Simulation summary

| crystal | space group | functional | calculated band gap [eV] |
|---|---|---|---|
| Ag1 Li1 O1 | I4/mmm, tetragonal | PBE+D3 | 1.1 |